DFT results

formula  case  theory  remark  equivalent sphere diameter below which it is more stable than the α (corundum, R-3c) phase (at that phase's density) [nm]
Wulff-shaped particle of θ (C2/m) Al2O3  with water at a chemical potential of -1.5 eV from a free molecule's energy at 0 K, from bulk and surface energies alone  PBEsol on r²SCAN+rVV10 geometries  the same calculation in r2SCAN+rVV10 missed its lab check  3.4